a-InZnO (In:Zn = 2:1), metal with a share of the trapped electrons at interstitial H (charge -1; with two electrons trapped on metals) by LAK ΔSCF on r²SCAN geometries (remark: not checked against measurements; a learned potential made the glass; without the cell's charged background, about 0.2 eV higher per unit of positive charge; most sites may ionize in a larger cell; some sites aren't minima in HSE06; most sites include a lasting rearrangement of the glass; most sites are probably less stable than at charge +1) => site-averaged In 3d CLS (13 In sites, site BE minus mean In BE in the defect-free film) -0.40 eV, minimum In 3d core-level shift (CLS) across 13 In sites, referenced to the mean In binding energy in the defect-free film -0.76 eV, In 3d chemical shift with respect to the average In 3d binding energy in the defect-free film, highest of 13 sites where that atom is indium -0.06 eV, mean In 3d binding energy of the 3 sites bound to 3 O minus that of all In atoms in the defect-free film -0.12 eV, mean In 3d binding energy of the 6 sites bound to 4 O minus that of all In atoms in the defect-free film -0.47 eV, mean In 3d binding energy of the 4 sites bound to 5 O minus that of all In atoms in the defect-free film -0.51 eV
O-terminated TiN(111) with 1 ML O on the sites of the next N layer and H on 1/3 of the O atoms, bis(ethylcyclopentadienyl)ruthenium adsorbed on a full inhibitor layer of trimethoxy(propyl)silane (bound by Si(nPr)(OMe)3 + H* → SiC5H13O2* + CH4O; 1.8 per nm²), 1.62 nm² supercell by rev-vdW-DF2//r²SCAN+rVV10 (remark: not checked against measurements) => molecular adsorption energy (negative if bound) -0.69 eV
amorphous In-Ga-Zn oxide (In:Ga:Zn = 2:1:1), O atom (bonded to 3 In and 1 Ga; 2.45 Å from the defect) at interstitial H (charge +1; as a hydroxyl; nearest metals Zn at 2.5 Å, Ga at 2.5 Å, In at 2.6 Å, Ga at 2.7 Å and In at 2.8 Å) by r2SCAN (remark: such values missed their lab check; a learned potential made the glass) => C_Q(¹⁷O) -2.59 MHz, EFG tensor asymmetry 0.42
rutile TiO2, (001) film clamped to the lattice of WO2, space group I-4 by HSE06 on r²SCAN+rVV10 geometries (remark: not checked against measurements) => calculated band gap 3.96 eV
dissociative (e,2e) reaction of gas-phase MoOCl(NH2) leading to neutral MoCl(NH2) and the O⁺ ion by PBE0-D3(BJ)//ωB97X-D3(BJ) (remark: not checked against measurements; a ground state's spin is unsure) => thermochemical onset at 0 K 20.13 eV
α-cristobalite SiO2(101) slab bearing 4.9 single silanols (≡Si-OH) per square nanometer of surface, band of the O-H stretch of hydrogen-bonded OH bonded to Si (the lower in wavenumber of 2 such; one mode per cell) at the reacting site after the step O-H* + Hf(MeCp)2Me(OMe) → O-Hf(MeCp)2(OMe)* + CH4, cell area 1.6 nm² by PBEsol (remark: the product may have lower forms) => mean bond distance of the stretching bonds 0.998 Å
free-standing (100) slab of monoclinic (P21/c) Hf0.5Zr0.5O2 with 4 cation layers, Hf planes alternating with Zr planes, no capping or adsorbates by one-shot HSE06 on r²SCAN+rVV10 orbitals and geometries (remark: not checked against measurements) => surface energy σ (mean of both faces) 1.71 J m⁻², relative energy with the bulk monoclinic (P21/c) phase set to zero 732.7 meV per cation
amorphous In-Ga-Zn oxide (In:Ga:Zn = 5:1:6), Zn atom (bonded to 5 O; 3.66 Å from the defect) at an O vacancy holding two H (charge 0; as two H on metals; the missing O was bonded to 1 In, 1 Ga and 1 Zn; nearest metals Zn at 1.9 Å, Ga at 1.9 Å, In at 2.3 Å, Zn at 3.4 Å and Zn at 3.5 Å) by HSE06 on r²SCAN geometries (remark: such values missed their lab check; a learned potential made the glass) => nuclear quadrupole coupling constant C_Q of ⁶⁷Zn -25.4 MHz
gas-phase dissociative ionization e⁻ + TeH(OMe) → Te(OMe)⁺ + H + 2 e⁻ by PBE0-D3(BJ)//ωB97X-D3(BJ) (remark: not checked against measurements) => thermochemical onset at 0 K 10.84 eV
β-Si3N4(0001) with 6.0 NH2 and 6.0 NH per nm², N atom (in C4H11NSi; bonded to 2 C and Si) of the adsorbed product of the step N-SiH2(NEt2)* + H → N-SiH2(NEtCHMe)* + H2 (earlier: SiH2(NEt2)2 binds at N-H and loses NEt2 as HNEt2), coverage 0.67 per nm² by r²SCAN ΔSCF on r²SCAN+rVV10 geometries (remark: not checked against measurements; the product may have lower forms) => core-level N 1s binding-energy shift (relative to N bonded to 2 C and Si in gaseous SiH2(NEt2)2) -0.61 eV, initial-state part of the N 1s shift (relative to N bonded to 2 C and Si in gaseous SiH2(NEt2)2) 0.30 eV, final-state (screening) part of the N 1s shift (relative to N bonded to 2 C and Si in gaseous SiH2(NEt2)2) -0.91 eV
polar o-Hf0.5Zr0.5O2 with 6.25% of the cations replaced by Gd and 1.56% of the O sites left vacant as compensation, (001) thin film, -2% epitaxial strain, one Hf15Zr15Gd2O63 SQS supercell, lowest unconstrained path found for ferroelectric switching of 32 f.u. by r²SCAN+rVV10 (remark: 4f levels left out) => transition-state cell volume normalised by the number of cation sites 33.18 Å³, calculated band gap (at the transition state) 4.02 eV
Mn_5 cluster adsorbed on Ru(0001), unreacted with the surface by PBEsol (remark: the same calculation in r2SCAN+rVV10 missed its lab check) => energy of the heaped or upright form less the flat-lying form 1.43 eV
aqueous conversion of [B(C4H4O6)(OH)2]⁻ (tetrahedral, singlet, ligand bound by 1 alcohol O and 1 carboxyl O, protonated at alcohol O and carboxyl O) to [B(C4H3O6)(OH)]⁻ (trigonal planar, singlet, ligand bound by 2 alcohol O, protonated at carboxyl O), balanced by liquid water; ligand, in any protonation state: L-tartrate by r²SCAN-D4/SMD//B3LYP-D4 with no outer waters (remark: not checked against measurements) => change in standard Gibbs free energy at 25 °C -2.3 kJ mol⁻¹
In-Ga-Zn oxide (amorphous, 1:1:4 metal atomic ratio), Zn atom (neighbours O at 1.90, 1.95, 2.02 and 2.41 Å; nearest metal Zn at 2.74 Å; 3.15 Å from the defect) at an O vacancy holding one H (charge 0; as H on metal; the missing O was bonded to 4 Zn; nearest metals Zn at 1.5 Å, Zn at 2.3 Å, Zn at 2.9 Å, Zn at 3.1 Å and Zn at 3.2 Å) by LAK on r²SCAN geometries (remark: not checked against measurements; a learned potential made the glass; it may ionize in a larger cell; the isotropic part lacks core polarization; this form is never the stable one in HSE06) => contact hyperfine coupling to the Zn-67 nucleus 25.2 MHz, principal ⁶⁷Zn HFCC (smallest in magnitude) 20.7 MHz, intermediate-magnitude principal value of the ⁶⁷Zn hyperfine tensor 25.4 MHz, principal value of A(⁶⁷Zn) with the largest magnitude 29.4 MHz
diamond cubic silicon, substitutional manganese, charge -1, spin 2, about Cs symmetry, nucleus: Si with 3 Si at 2.33 Å and 1 Mn at 2.43 Å, 2.43 Å from the atom with the most spin by r²SCAN on HSE06 geometries (remark: may be spin-contaminated; the isotropic part lacks core polarization) => isotropic hyperfine constant a(²⁹Si) 17.5 MHz, silicon-29 dipolar hyperfine coupling constant (A∥ − A_iso)/2 -0.92 MHz
MoP (molybdenum phosphide) (P-6m2, No. 187), freestanding 0.8 nm (0001) film, conduction along [11-20] at 300 K, decomposed by atomic-sphere projection, ordered array of 5.5 nitrogen adatoms per nm² on the upper face of 5 atomic layers ending in molybdenum on both sides by r2SCAN => proportion of the total ballistic conductance G_bal in the nitrogen adlayer 1.2 %, fraction of the ballistic conductance carried by layer 1 from the top (Mo) 27.5 %, fraction of the ballistic conductance carried by layer 2 from the top (P) 1.1 %, fraction of the ballistic conductance carried by layer 3 from the top (Mo) 35.9 %, fraction of the ballistic conductance carried by layer 4 from the top (P) 1.1 %, fraction of the ballistic conductance carried by layer 5 from the top (Mo) 33.2 %